When Ba3Ca2SnS6 (C2, monoclinic) is calculated with GGA-PBEsol (remark: without LO-TO splitting), the top zone-centre optical mode is 252 1/cm.
When Zn3CdSSeTe2 (Cm, monoclinic) is calculated with HSE, the Γ-point frequency of the computational cell's topmost phonon branch is 276.5 1/cm and the mixing energy relative to Cd4SSeTe2 and Zn4SSeTe2 in the I-42m structure is 5.928 meV atom⁻¹.
When Mo2SSe2Te (Pm, monoclinic) (+1% isotropic strain within the (001) plane) is calculated with HISS, the calculated minimum direct energy gap is 1.880 eV.
Experimentally, TaGe2 (CrSi2 type, P6222) has a resistivity of 35 μΩ cm (298 K). When TaGe2 (P4/nmm, tetragonal) is calculated with r²SCAN, the electrical resistivity at 300 K is 27.6 μΩ-cm.
When TiNi2Al3 (P4/mmm, tetragonal) is calculated with HISS, the volume per atom is 13.0 A^3/atom.
We ran DFT-LDA on Cs2LiAlCl6 (Fm-3m, cubic) and found that its calculated minimum direct energy gap is 3.696 eV.
We ran GGA-PBEsol on TiW2CN2 (Cm, monoclinic) and found that its bulk modulus B is 372 GPa.
When SrAuZn2Ge (I4mm, tetragonal) is calculated with PET-OMat-S (machine-learned potential), the bulk modulus B is 59 GPa.
When CaAuZn2Sn (I4mm, tetragonal) is calculated with r²SCAN, the density ρ is 7.542 g/cm^3, the mean nearest-neighbour distance is 2.759 Å, the a is 4.281 Å, the cell length c is 11.69 Å and the avg. NN distance at the Ca site (16 neighbors) is 3.471 Å.
When Al6As5Sb (Pmm2, orthorhombic) is calculated with GFN1-xTB (tight binding), the volume per atom is 22.2 A^3/atom.
When KHCl2 (I4/mcm) (on the lattice of KHBr2) is calculated with HISS, the calculated minimum direct energy gap is 7.004 eV.
When AlBAs2 (P-4m2, tetragonal) is calculated with DFT-LDA, the volume per atom is 17.7 A^3/atom.
We ran HSE on In2Ga4PAs5 (Pmm2, orthorhombic) (-3.6% uniaxial strain parallel to [001]) and found that its maximum first-shell bond length around gallium is 2.469 Å and its average Poisson strain is 1.209 %.
We ran PBE0-1/3 on GaBAs2 (P-4m2) (at 6 GPa) and found that its calculated band gap is 2.24 eV.
We ran GGA-PBEsol on K6B2Sb3As (P1) and found that its static dielectric constant κ is 10.6.
When V2Pd8NiRu (C2/m, monoclinic) is calculated with r²SCAN+SOC, the density of states within about 0.4 eV of the Fermi energy is 1.048 states/eV per atom.